{"formula": "CuAlSeTe", "sg": "Cc", "xc": "PET-OMat-S (machine-learned potential)", "bulk modulus K [GPa]": 56}
{"formula": "Sc2IrPt3", "sg": "R-3m", "xc": "HSE06", "bulk modulus K [GPa]": 207}
{"formula": "Mn4Al3Ga9", "sg": "P2/m", "xc": "MACE-MPA-0 (machine-learned potential)", "bulk modulus K [GPa]": 85}
{"formula": "SrIn2Ge2O8", "sg": "P-3", "xc": "PBEsol", "bulk modulus K [GPa]": 79}
{"formula": "SrCa3Pt", "sg": "Pm-3m", "xc": "HSE06", "bulk modulus K [GPa]": 28}
{"formula": "PdNi4", "sg": "I4/mmm", "xc": "r²SCAN", "bulk modulus K [GPa]": 207}
{"formula": "SrMg2AuGa", "sg": "I4mm", "xc": "PET-OMAD-S (machine-learned potential)", "bulk modulus K [GPa]": 46}
{"formula": "HgZn3SSe3", "sg": "Cm", "xc": "PBEsol", "bulk modulus K [GPa]": 64}
{"formula": "Hf3Co6B3SiGe2", "sg": "Fmm2", "xc": "PET-OMat-S (machine-learned potential)", "bulk modulus K [GPa]": 200}
{"formula": "LiAgHgBr4", "sg": "I-4", "xc": "PBEsol0", "bulk modulus K [GPa]": 13}
{"formula": "Ni7RhPd2", "sg": "C2", "xc": "MACE-MPA-0 (machine-learned potential)", "bulk modulus K [GPa]": 195}
{"formula": "Cr5Ir4", "sg": "I4/mmm", "xc": "MACE-MPA-0 (machine-learned potential)", "bulk modulus K [GPa]": 197}
{"formula": "Mn11FePt4Pd2Ni2", "sg": "I4mm", "xc": "PET-OMat-S (machine-learned potential)", "remark": "doubtful: it relaxed to a cell whose proportions differ from the given one's by over 8%", "bulk modulus K [GPa]": 129}
{"formula": "SrLaPd2As2", "sg": "Imm2", "xc": "PBEsol", "bulk modulus K [GPa]": 88}
{"formula": "Ti2HfCN2", "sg": "P-3m1", "xc": "HSE03", "bulk modulus K [GPa]": 282}
{"formula": "LaRh2CoGa4", "sg": "R-3m", "xc": "PBEsol", "bulk modulus K [GPa]": 124}
{"formula": "YSc3C2S2", "sg": "P3m1", "xc": "PET-OMAD-S (machine-learned potential)", "bulk modulus K [GPa]": 118}
{"formula": "Pt2Au3Ag2", "sg": "C2/m", "xc": "PBEsol", "bulk modulus K [GPa]": 182}
{"formula": "RhIn2", "sg": "Fm-3m", "xc": "PET-MAD-S 1.6 (machine-learned potential)", "bulk modulus K [GPa]": 102}
{"formula": "ScBi3S6", "sg": "R-3", "xc": "MACE-MPA-0 (machine-learned potential)", "bulk modulus K [GPa]": 49}
{"formula": "V3MoRu12", "sg": "Imm2", "xc": "r²SCAN", "bulk modulus K [GPa]": 296}
{"formula": "InAt3", "sg": "C2/m", "xc": "rVV10", "bulk modulus K [GPa]": 16}
{"formula": "SrCaSe2S2", "sg": "Pnc2", "xc": "PBEsol", "bulk modulus K [GPa]": 53}
{"formula": "Pt3Ag5", "sg": "P4/mmm", "xc": "EAM (force field)", "bulk modulus K [GPa]": 128}